DFT results

formula; symmetry; system; theory; remark; result
gaseous ScCl; -; name: scandium monochloride; B2GP-PLYP-D3(BJ)//ωB97X-D3(BJ); "not checked against measurements; a ground state's spin is unsure; not a one-electron transition, so may not be a spectrum's first strong band"; vertical ionization energy 6.51 eV
gas-phase reaction Al(CH3CH(CH3)O)(CH3)2 + HOSiH2OSiH2OH → Al(OSiH2OSiH2OH)(CH3)2 + CH3CH(CH3)OH; -; "second reactant: a molecular model of a pair of neighbouring silanols; surface modeled: silica"; ωB97X-D3(BJ); the new group bends back onto the metal, which a surface may not allow; "reaction entropy at 298 K and 1 bar -40.0 J/(mol K); zero-point contribution to the reaction enthalpy 5.3 kJ/mol"
Be-Zr co-doped wurtzite GaN with 8.33% Be and 8.33% Zr on the cation sites; -; zero stress, one Ga40Be4Zr4N48 special quasirandom structure (SQS), single-domain; r²SCAN; not checked against measurements; "elastic constant C11 330 GPa; elastic constant C12 130 GPa; elastic constant C13 105 GPa; elastic constant C33 342 GPa; elastic constant C44 87 GPa"
CuAl; C2/m; 0.2 at.% excess Cu, cell with β = 125°; r2SCAN + dilute-defect thermodynamics; "this method missed its lab check on diffusion in compounds; a lower path may exist"; "effective activation energy at 300 °C of diffusion by the Al antisite-vacancy pair, formation plus migration (along b) 2.96 eV; effective activation energy at 300 °C of diffusion by the Cu antisite-vacancy pair, formation plus migration (along b) 1.94 eV"
gas-phase reaction InCl2(NHtBu) → InCl2(NH2) + Me2C=CH2; -; -; PBE0-D3(BJ); not checked against measurements; "activation enthalpy at 298 K (one step) 254.2 kJ/mol; activation entropy at 298 K and 1 bar (one step) 4 J/(mol K)"
bcc molybdenum; -; Cr_{Mo}; RPBE; the same calculation in PBEsol missed its lab check; "relaxation volume -3.7 Å³; slope of the formation energy with tensile biaxial strain in the (110) plane 63 meV/%; slope of the formation energy with tensile strain under uniaxial stress along [100] 28 meV/%"
bare Ru(0001); -; "reaction HfCl4 → HfCl3* + Cl* at a full inhibitor layer of hexafluoroacetylacetone (enol) (bound by Hhfac → C5HO2F6* + ½ H2; 2.5 per nm²), less one molecule per cell,, 1.57 nm² cell, gas at 10 Pa"; transition-state theory on rev-vdW-DF2//r2SCAN+rVV10; "not checked against measurements; the product can fall back, so it assumes a further step that takes 1 s; with estimated vibrations"; "log10 of the net rate per site in s⁻¹, ignoring competing reactions (150 °C) -0.6; log10 of the net rate per site in s⁻¹, ignoring competing reactions (250 °C) -0.4; log10 of the net rate per site in s⁻¹, ignoring competing reactions (350 °C) -0.2"
cubic boron monoarsenide; F-43m; O_{As}; r2SCAN with HSE06 band edges; "such peaks were too low in GaN; this method missed its lab check on levels"; emission peak if radiative (hole capture at charge -1) 0.98 eV
the aqueous cleavage of the Si-O bond of Si(CH3)3-OH (a cluster model of a low-k organosilicate) by H3PO4; -; 3 further explicit waters, etchant at 1 mol/L, direct path with no adduct; r2SCAN-D4/SMD//B3LYP-D4; this method missed its lab check; "Gibbs energy of the reactant complex relative to the separated reactants (25 °C) 16.2 kJ/mol; Gibbs energy of the product complex relative to the separated reactants (25 °C) -2.8 kJ/mol"
polar orthorhombic (Pca21) ZrO2 with Gd on 6.25% of the cation sites and compensating vacancies on 1.56% of the O sites; -; (001) film at -3% biaxial strain, one quasi-random Zr30Gd2O63 cell; r2SCAN+rVV10; -; "density 6.374 g/cm³; effective polar phonon frequency 293 cm-1"
gaseous TiI2; -; -; PBE0-D3(BJ); -; energy of the broken-symmetry singlet relative to the triplet 40.3 kJ/mol
tungsten monocarbide (WC); P-6m2; mode I cleavage on (11-20), WC-type crystal, split between atomic layers separated by 1.46 Å, exposing tungsten and carbon on each side; r²SCAN; r2SCAN probably overstates the clean faces' magnetism; "traction (at a rigid opening of 1.05 Å) 50.3 GPa; traction (at a rigid opening of 1.4 Å) 30.0 GPa; traction (at a rigid opening of 1.9 Å) 12.4 GPa; traction (at a rigid opening of 2.6 Å) 4.70 GPa; traction (at a rigid opening of 3.6 Å) 1.42 GPa"